First-principles data

[r2SCAN] ZnSnTa2O8 (P2): density = 8.15 g/cm³, energy above competing phases = -2 meV/atom, cohesive energy = 6.18 eV/atom